Relaxed structures from a DFT study of C on Ge's site next to Sn on Ge's site in Ge (Fd-3m)

They can include metastable forms and reference structures, such as a clean host or a free molecule. Learned potentials proposed many of the starting structures, and made any amorphous part.

A periodic cell (CGe438Sn), relaxed in r2SCAN:
440
Lattice="-14.19 8.514 17.028 -8.514 -17.028 -14.19 5.676 -5.676 22.7039" pbc="T T T"
Ge -8.511 -17.023 -11.345
Ge -7.094 -15.604 -9.927
Ge -8.511 -14.182 -8.508
Ge -5.673 -11.328 -8.489
Ge -7.096 -18.45 -7.098
Ge -9.934 -15.606 -7.097
Ge -12.771 -12.784 -7.108
Ge -7.093 -12.763 -7.088
Ge -8.515 -17.029 -5.679
Ge -11.349 -14.187 -5.676
Ge -5.675 -14.188 -5.671
Ge -8.508 -11.341 -5.669
Ge -5.668 -8.457 -5.619
Ge -7.096 -15.612 -4.257
Ge -15.607 -12.772 -4.26
Ge -9.93 -12.765 -4.257
Ge -7.088 -9.919 -4.249
Ge -4.246 -7.018 -4.175
Ge -5.678 -17.033 -2.835
Ge -8.513 -14.189 -2.838
Ge -17.028 -11.354 -2.839
Ge -11.335 -11.336 -2.835
Ge -5.673 -11.347 -2.834
Ge -8.474 -8.474 -2.83
Ge -5.506 -5.504 -2.608
Ge -7.097 -18.453 -1.415
Ge -9.933 -15.609 -1.42
Ge -4.259 -15.612 -1.419
Ge -12.761 -12.762 -1.42
Ge -7.094 -12.77 -1.42
Ge -15.61 -9.935 -1.421
Ge -9.909 -9.908 -1.419
Ge -4.259 -9.924 -1.417
Ge -7.047 -7.046 -1.399
C -4.339 -4.338 -1.338
Ge -3.066 -5.506 -0.169
Ge -5.506 -3.067 -0.169
Ge -5.68 -19.876 0.008
Ge -8.515 -17.029 0.001
Ge -11.352 -14.19 0.001
Ge -5.677 -14.191 0
Ge -14.19 -11.353 0
Ge -8.514 -11.352 0
Ge -2.842 -11.348 -0.001
Ge -17.029 -8.516 0
Ge -11.353 -8.515 0
Ge -5.686 -8.518 0.01
Ge -8.519 -5.686 0.011
Ge -1.501 -4.245 1.343
Ge -4.246 -1.502 1.343
Ge -4.261 -18.452 1.421
Ge -7.096 -15.61 1.419
Ge -15.609 -12.771 1.419
Ge -9.935 -12.771 1.418
Ge -4.259 -12.77 1.417
Ge -18.449 -9.932 1.422
Ge -12.772 -9.935 1.418
Ge -7.101 -9.94 1.423
Ge -15.611 -7.097 1.417
Ge -9.941 -7.101 1.423
Ge -4.277 -7.046 1.37
Ge -7.047 -4.277 1.37
Ge -5.677 -17.03 2.839
Ge -14.19 -14.19 2.84
Ge -8.514 -14.189 2.838
Ge -2.84 -14.189 2.837
Ge -17.027 -11.352 2.84
Ge -11.353 -11.354 2.839
Ge -5.677 -11.352 2.838
Ge -19.867 -8.512 2.844
Ge -14.189 -8.514 2.837
Ge -8.517 -8.517 2.841
Ge -2.845 -8.475 2.799
Ge -11.352 -5.677 2.838
Ge -5.685 -5.685 2.843
Ge -8.475 -2.844 2.799
Ge -2.834 -2.835 2.838
Ge -4.261 -9.908 4.231
Ge -1.428 -7.088 4.244
Ge -9.908 -4.26 4.231
Ge -4.259 -4.259 4.249
Ge -7.088 -1.427 4.244
Ge -4.257 1.384 4.223
Ge -4.264 -21.292 4.264
Ge -7.097 -18.448 4.259
Ge -9.933 -15.608 4.258
Ge -4.259 -15.609 4.256
Ge -12.772 -12.772 4.259
Ge -7.096 -12.771 4.258
Ge -15.609 -9.932 4.258
Ge -9.936 -9.936 4.259
Ge -18.449 -7.089 4.263
Ge -12.772 -7.096 4.257
Ge -7.101 -7.1 4.263
Ge -15.61 -4.26 4.253
Ge -1.418 -1.418 4.258
Ge -5.678 -19.867 5.681
Ge -8.514 -17.027 5.679
Ge -2.84 -17.029 5.677
Ge -11.351 -14.19 5.679
Ge -5.676 -14.19 5.676
Ge -14.189 -11.351 5.68
Ge -8.515 -11.353 5.678
Ge -2.843 -11.335 5.659
Ge -17.029 -8.513 5.678
Ge -11.354 -8.515 5.678
Ge -5.677 -8.515 5.676
Ge -19.865 -5.665 5.687
Ge -14.19 -5.677 5.675
Ge -8.514 -5.677 5.676
Ge -2.841 -5.674 5.673
Ge -11.334 -2.842 5.658
Ge -5.673 -2.841 5.673
Ge -0.002 -2.84 5.673
Ge -8.507 -0.005 5.666
Ge -2.837 -0.001 5.674
Ge -4.259 -18.446 7.098
Ge -12.771 -15.61 7.097
Ge -7.095 -15.608 7.097
Ge -15.61 -12.772 7.096
Ge -9.933 -12.771 7.099
Ge -4.258 -12.761 7.084
Ge -18.442 -9.933 7.103
Ge -12.771 -9.933 7.1
Ge -7.095 -9.935 7.095
Ge -1.423 -9.929 7.087
Ge -15.611 -7.093 7.096
Ge -9.936 -7.095 7.094
Ge -4.259 -7.095 7.093
Ge -12.761 -4.258 7.083
Ge -7.094 -4.258 7.093
Ge -1.422 -4.258 7.092
Ge -18.448 -4.242 7.109
Ge -15.607 -1.427 7.086
Ge -9.928 -1.422 7.087
Ge -4.257 -1.421 7.093
Ge -7.093 1.414 7.088
Ge -2.839 -19.865 8.519
Ge -5.676 -17.026 8.519
Ge -14.19 -14.191 8.516
Ge -8.513 -14.189 8.519
Ge -2.84 -14.183 8.508
Ge -17.025 -11.353 8.519
Ge -11.349 -11.352 8.521
Ge -5.676 -11.352 8.515
Ge -19.864 -8.512 8.518
Ge -14.191 -8.513 8.518
Ge -8.515 -8.514 8.513
Ge -2.839 -8.513 8.513
Ge -17.028 -5.673 8.517
Ge -11.352 -5.677 8.514
Ge -5.676 -5.677 8.515
Ge -0.002 -5.677 8.513
Ge -14.182 -2.84 8.506
Ge -8.512 -2.838 8.513
Ge -2.838 -2.839 8.514
Ge -11.347 -0.002 8.509
Ge -5.674 0 8.513
Ge -8.51 2.835 8.511
Ge -7.096 -18.447 9.934
Ge -1.42 -18.443 9.936
Ge -9.934 -15.609 9.935
Ge -4.256 -15.602 9.933
Ge -12.772 -12.772 9.936
Ge -7.093 -12.77 9.937
Ge -1.421 -12.769 9.929
Ge -15.609 -9.934 9.938
Ge -9.929 -9.932 9.939
Ge -4.257 -9.933 9.933
Ge -18.447 -7.093 9.937
Ge -12.773 -7.093 9.935
Ge -7.098 -7.096 9.931
Ge -1.421 -7.096 9.932
Ge -15.607 -4.253 9.93
Ge -9.932 -4.258 9.931
Ge -4.258 -4.258 9.933
Ge 1.417 -4.259 9.932
Ge -12.767 -1.422 9.928
Ge -7.095 -1.418 9.932
Ge -1.42 -1.419 9.932
Ge -9.931 1.418 9.93
Ge -4.255 1.421 9.931
Ge -4.257 -21.267 9.954
Ge -18.447 -1.384 9.967
Ge -14.186 -0.005 11.348
Ge -5.676 -19.856 11.364
Ge -8.514 -17.029 11.354
Ge -2.837 -17.022 11.357
Ge -11.351 -14.19 11.356
Ge -5.673 -14.187 11.359
Ge -0.001 -14.187 11.352
Ge -14.19 -11.353 11.356
Ge -8.505 -11.351 11.363
Ge -2.837 -11.352 11.353
Ge -17.028 -8.514 11.356
Ge -11.352 -8.513 11.355
Ge -5.68 -8.515 11.35
Ge -0.001 -8.515 11.352
Ge -14.191 -5.672 11.355
Ge -8.514 -5.677 11.352
Ge -2.839 -5.678 11.354
Ge -17.026 -2.834 11.353
Ge -11.349 -2.839 11.351
Ge -5.676 -2.838 11.353
Ge -0.001 -2.84 11.352
Ge -8.512 0.002 11.353
Ge -2.838 0 11.352
Ge -11.352 2.836 11.353
Ge -5.669 2.844 11.352
Ge -4.257 -18.438 12.779
Ge -12.772 -15.614 12.77
Ge -7.095 -15.609 12.773
Ge -1.418 -15.602 12.778
Ge -15.616 -12.775 12.766
Ge -9.932 -12.771 12.774
Ge -4.253 -12.768 12.779
Ge -18.449 -9.937 12.771
Ge -12.772 -9.933 12.773
Ge -7.083 -9.933 12.786
Ge -1.419 -9.934 12.772
Ge -15.61 -7.094 12.773
Ge -9.934 -7.094 12.773
Ge -4.265 -7.097 12.767
Ge 1.416 -7.097 12.771
Ge -18.446 -4.254 12.773
Ge -12.771 -4.254 12.773
Ge -7.096 -4.259 12.771
Ge -1.42 -4.258 12.771
Ge -15.608 -1.419 12.769
Ge -9.927 -1.425 12.771
Ge -4.258 -1.419 12.771
Ge -12.754 1.399 12.769
Ge -7.091 1.423 12.77
Ge -9.934 4.256 12.771
Ge -11.352 -17.034 14.191
Ge -5.674 -17.022 14.197
Ge -14.195 -14.195 14.189
Ge -8.511 -14.189 14.194
Ge -2.832 -14.183 14.203
Ge -17.031 -11.357 14.192
Ge -11.352 -11.353 14.193
Ge -5.654 -11.349 14.216
Ge 0.004 -11.349 14.195
Ge -14.191 -8.514 14.192
Ge -8.514 -8.514 14.194
Ge -2.848 -8.516 14.183
Ge -17.029 -5.676 14.193
Ge -11.353 -5.674 14.193
Ge -5.678 -5.677 14.191
Ge -0.002 -5.679 14.192
Ge -14.192 -2.834 14.192
Ge -8.512 -2.841 14.192
Ge -2.839 -2.838 14.191
Ge -17.024 0.002 14.188
Ge -11.344 -0.009 14.192
Ge -5.676 0.001 14.191
Ge -14.171 2.81 14.185
Ge -8.513 2.838 14.191
Ge -11.353 5.674 14.194
Ge -9.933 -15.612 15.608
Ge -4.255 -15.604 15.615
Ge -12.775 -12.775 15.607
Ge -7.091 -12.77 15.615
Ge -1.412 -12.762 15.624
Ge -15.612 -9.936 15.609
Ge -9.934 -9.933 15.612
Ge -4.226 -9.932 15.645
Ge 1.42 -9.932 15.617
Ge -12.774 -7.095 15.61
Ge -7.1 -7.092 15.611
Ge -1.44 -7.095 15.592
Ge -15.612 -4.255 15.61
Ge -4.262 -4.255 15.608
Ge 1.416 -4.27 15.622
Ge -9.946 -4.245 15.611
Ge -12.806 -1.386 15.609
Ge -7.098 -1.417 15.609
Ge -1.42 -1.42 15.609
Ge -9.935 1.421 15.609
Ge -4.258 1.419 15.61
Ge -15.69 1.495 15.598
Ge -12.78 4.259 15.607
Ge -8.509 -17.034 17.021
Ge -11.355 -14.194 17.028
Ge -5.667 -14.183 17.036
Ge -14.193 -11.356 17.029
Ge -8.514 -11.352 17.032
Ge -17.031 -8.518 17.029
Ge -11.354 -8.514 17.03
Ge -5.677 -8.512 17.032
Ge -0.029 -8.509 17.01
Ge -14.193 -5.675 17.029
Ge -8.521 -5.669 17.031
Ge -2.843 -5.674 17.027
Ge 2.834 -5.697 17.049
Ge -11.375 -2.817 17.027
Ge -5.679 -2.836 17.029
Ge -0.001 -2.839 17.031
Ge -8.516 0.002 17.03
Ge -2.838 0 17.031
Ge -14.245 0.055 17.022
Ge -11.357 2.842 17.026
Ge -2.784 -11.344 17.085
Ge -14.171 5.683 17.058
Ge -12.776 -15.612 18.448
Ge -7.09 -15.61 18.443
Ge -15.613 -12.775 18.448
Ge -9.937 -12.774 18.446
Ge -12.774 -9.936 18.446
Ge -7.096 -9.933 18.45
Ge -15.613 -7.097 18.446
Ge -9.937 -7.094 18.448
Ge -4.261 -7.093 18.447
Ge 1.342 -7.084 18.436
Ge -12.778 -4.252 18.445
Ge -7.097 -4.255 18.449
Ge -1.44 -4.241 18.447
Ge -15.618 -1.406 18.44
Ge -9.941 -1.415 18.445
Ge -4.265 -1.414 18.448
Ge -12.786 1.427 18.439
Ge -7.098 1.42 18.448
Ge -9.935 4.258 18.447
Ge -4.246 -12.763 18.456
Ge -1.344 -9.921 18.529
Ge -12.755 7.097 18.468
Ge -14.245 2.845 19.811
Ge -14.197 -14.195 19.869
Ge -8.514 -14.193 19.863
Ge -17.033 -11.36 19.87
Ge -11.356 -11.356 19.867
Ge -5.673 -11.349 19.871
Ge -14.194 -8.517 19.867
Ge -8.517 -8.514 19.867
Ge -2.838 -8.51 19.864
Ge -11.357 -5.673 19.865
Ge -5.676 -5.678 19.868
Ge -0.028 -5.658 19.862
Ge -14.196 -2.829 19.861
Ge -8.518 -2.837 19.865
Ge -2.848 -2.83 19.869
Ge -11.362 0.005 19.861
Ge -5.679 0.003 19.868
Ge -8.516 2.839 19.866
Ge -11.344 5.676 19.878
Sn 2.65 -8.702 20.054
Ge -12.777 -12.775 21.286
Ge -7.096 -12.772 21.282
Ge -15.614 -9.938 21.286
Ge -9.937 -9.935 21.284
Ge -4.251 -9.935 21.287
Ge -1.345 -7.176 21.274
Ge -12.776 -7.095 21.283
Ge -7.096 -7.098 21.285
Ge -15.614 -4.251 21.279
Ge -9.936 -4.258 21.284
Ge -4.226 -4.291 21.285
Ge 1.42 -4.266 21.284
Ge -12.775 -1.417 21.281
Ge -7.086 -1.432 21.284
Ge -1.418 -1.42 21.286
Ge -9.937 1.416 21.28
Ge -12.805 4.255 21.251
Ge 4.267 -7.084 21.361
Ge -14.199 -11.36 22.707
Ge -8.515 -11.354 22.703
Ge -11.358 -8.517 22.703
Ge -5.673 -8.517 22.703
Ge -14.194 -5.672 22.701
Ge -8.515 -5.679 22.703
Ge -2.784 -5.731 22.697
Ge 2.844 -5.657 22.734
Ge -5.657 -2.861 22.7
Ge -11.355 -2.837 22.702
Ge 0.004 -2.843 22.702
Ge -14.196 0.005 22.694
Ge -8.511 -0.007 22.701
Ge -2.836 -0.002 22.706
Ge -11.373 2.837 22.682
Ge -15.623 -12.783 24.126
Ge -12.778 -9.937 24.122
Ge -7.096 -9.935 24.12
Ge -15.612 -7.093 24.12
Ge -9.937 -7.098 24.121
Ge -4.246 -7.103 24.115
Ge -12.774 -4.256 24.12
Ge -7.092 -4.263 24.12
Ge -1.411 -4.272 24.114
Ge -9.934 -1.422 24.12
Ge -4.254 -1.427 24.12
Ge -12.777 1.419 24.116
Ge -7.096 1.415 24.12
Ge -9.947 4.254 24.109
Ge -11.353 -11.353 25.541
Ge -14.192 -8.511 25.542
Ge -8.514 -8.515 25.54
Ge -11.353 -5.676 25.54
Ge -5.667 -5.681 25.536
Ge 0.008 -5.732 25.487
Ge -14.193 -2.835 25.537
Ge -8.511 -2.841 25.539
Ge -2.832 -2.849 25.536
Ge -11.354 0 25.537
Ge -5.674 -0.006 25.539
Ge -8.523 2.835 25.533
Ge -11.354 5.673 25.541
Ge -12.773 -7.094 26.96
Ge -7.09 -7.098 26.955
Ge -9.932 -4.259 26.958
Ge -4.255 -4.261 26.957
Ge -12.773 -1.419 26.957
Ge -7.095 -1.422 26.959
Ge -1.419 -1.427 26.957
Ge -9.937 1.417 26.958
Ge -11.352 -8.517 28.376
Ge -8.51 -5.678 28.377
Ge 0.004 -2.861 28.358
Ge -11.352 -2.839 28.377
Ge -5.674 -2.841 28.378
Ge -8.516 -0.002 28.378
Ge -11.354 2.835 28.38
Ge -12.772 -4.256 29.798
Ge -7.094 -4.258 29.797
Ge -9.935 -1.421 29.797
Ge -4.261 -1.422 29.801
Ge -7.1 1.415 29.801
Ge -9.937 4.252 29.802
Ge -11.352 -5.686 31.208
Ge -8.515 -2.84 31.217
Ge -11.355 -0.004 31.219
Ge -5.684 -0.005 31.224
Ge -8.519 2.832 31.224
Ge -9.932 -4.277 32.618
Ge -7.108 -1.421 32.648
Ge -9.941 1.411 32.643
Ge -11.346 -2.867 34.038
Ge -8.534 -0.005 34.077
Ge -9.923 -1.495 35.463
Ge -7.103 1.412 35.481
Ge -8.534 2.818 36.9
